Computed values

formula & symmetry & system & experiment & method & remark & result \\
\hline
Al$_6$CuAg & P4/mmm & +1.6% equibiaxial strain in (001) & - & DFT (LDA) & - & length of lattice vector a 5.652 Å; unit cell dimension c 3.890 Å; ρ 4.453 g/cm³; mean nearest-neighbor separation 2.758 Å; shortest Cu–neighbor distance in the first coordination shell 2.740 Å; longest Cu–X distance (X = first-shell neighbor) 2.826 Å \\
AlRu$_2$Ta & P4/mmm & - & - & DFT (r2SCAN) & - & Debye temperature (elastic) 460.8 K \\
TaSiCSn & Pmm2 & uniaxial strain ε = -1.5% along [001] & - & DFT (r2SCAN) & doubtful & average Fermi velocity 3.064 10⁵ m/s \\
BiAs2SbSe3Te3 & - & sheet & - & DFT (LDA) & doubtful & conduction band minimum below the vacuum level 4.93 eV \\
Cu$_2$O & Pn$\bar{3}$m & - & bulk modulus 111.96 GPa (Cu2O type, adiabatic, Hill average from single-crystal elastic constants, ultrasonic pulse) & revPBE & doubtful & bulk modulus B$_0$ 74 GPa \\
CdSiO$_3$ & Imm2 & constrained to the ZnSiO$_3$ lattice & - & DFT (r2SCAN) & - & mean nearest-neighbor separation 1.781 Å; average of the 4 shortest interatomic distances from the Cd site 2.116 Å \\
InAl2As3 & P3m1 & - & - & DFT (r2SCAN) & - & Debye temperature (elastic) 336.0 K \\
MnFePd3Ni3 & P4mm & - & - & DFT-PBEsol & - & electronic density of states near the Fermi level (within about 0.2 eV) 0.693 states/eV per atom; spin polarization near the Fermi level -39.17 %; largest on-site spin moment 3.636 μB \\